Computed values

DFT (r2SCAN) gives monoclinic PtGeS [P21/m] a theoretical band gap of 0.00 eV.
DFT (PBEsol) gives hexagonal Zr5Sn3N [P63/mcm] a mean linear thermal expansion at 300 K in the full quasi-harmonic approximation by PBEsol of 9.4 10⁻⁶/K and a share of the other modes' expansion at 300 K that stiffening modes cancel, by PBEsol of 0.0 %.
vdW-DF-cx gives rhombohedral Na3O(N3) [R-3m] a volume of 14.6 Å³ per atom.
r2SCAN+rVV10 gives tetragonal RbBe2Sb2 [I4/mmm] a density of 4.70 g/cm³, an energy above competing phases of 42 meV/atom, a cohesive energy of 3.04 eV/atom and a states at Fermi level of 0.16 per eV per atom.
r2SCAN+rVV10 gives NaLi2Sb [Fm-3m] a density of 3.38 g/cm³, an energy above competing phases of -15 meV/atom and a cohesive energy of 2.49 eV/atom.
hybrid DFT (HSE06) gives double perovskite K2NaAlH6 a theoretical band gap of 3.55 eV.
r2SCAN, averaged at 300 K gives trigonal CaGa2Se2Br2 [P3m1] a mean hole mass of 1.86 mₑ.
DFT (PBEsol) gives tetragonal RbNaMgTiO4 [I-4] a volume of 15.2 Å³ per atom.
r2SCAN, averaged at 300 K gives hexagonal Tl3AsO4 [P63] a mean hole mass of 1.83 mₑ.
As measured, Cu2ZnSnS4 (I-4) has a refractive index of 2.715 (at 400 nm, 300 K, spectroscopic ellipsometry). an independent-particle absorption spectrum (r2SCAN+rVV10, shifted to HSE06's gap) gives wurtzite-stannite Cu2ZnSnS4 a birefringence at 589 nm of 0.263, a refractive index at 589 nm of 2.92 and a theoretical height of the onset of absorption above the band gap of 0.07 eV.
r2SCAN+rVV10, averaged at 300 K predicts that orthorhombic Li3AuS2 [Ibam] has a mean hole mass of 0.47 mₑ.
HSE06, on the structure from r2SCAN+rVV10 predicts that tetragonal MgGa2Te4 [I-4] has an electronic permittivity in HSE06 of 7.42.
r2SCAN, from the optical spectrum gives hexagonal BaSrTl6 [P-6m2] a plasma energy of the free electrons of 4.07 eV.
As measured, SbI3 (R-3) has a highest zone-centre phonon of 177 cm⁻¹ (powder, Au mode, dispersed in Nujol, infrared absorption). r2SCAN+rVV10 predicts that SbI3 [Cc] (remark: without LO-TO splitting) has a top optical phonon of 167 cm⁻¹.
hybrid DFT (HSE06) gives Sb2BrClF4 [Pm] a theoretical least direct gap of 5.26 eV.
r2SCAN+rVV10 predicts that rhombohedral Ca3H4(CN2) [R-3m] has a density of 2.01 g/cm³, an energy above competing phases of 27 meV/atom and a cohesive energy of 4.14 eV/atom.